gas-phase reaction As(NHtBu)3 → As(NH2)(NHtBu)2 + Me2C=CH2 by PBE0-D3(BJ) -> magnitude of the imaginary frequency at the transition state 1085 1/cm, transition-state C-H bond length (bond being broken) 1.697 Å, transition-state N-C bond length (bond being broken) 1.559 Å, forming N-H bond length in the transition state 1.143 Å